a-SiO2 with an OH site density of 4.1 sites/nm², reaction O-H* + HfCl4 → O-HfCl3* + HCl at a full inhibitor layer of (3-aminopropyl)triethoxysilane (bound by APTES + H* → SiC7H18NO2* + C2H6O; 1.4 per nm²), A = 1.45 nm², P = 10 Pa by transition-state theory on ωB97M-V//r2SCAN+rVV10 (remark: not checked against measurements; from a constrained structure, not a true saddle; one patch of a glass that a learned potential made; the products lie above the transition state; the slab has a lower form; with estimated vibrations) -> Arrhenius activation energy of the reaction from the adsorbed state at 250 °C 0.12 eV, common logarithm of the forward reaction rate coefficient (per second, from the adsorbed state) at 250 °C 12.0, log10 of the fraction of impinging molecules that react at 250 °C 0.0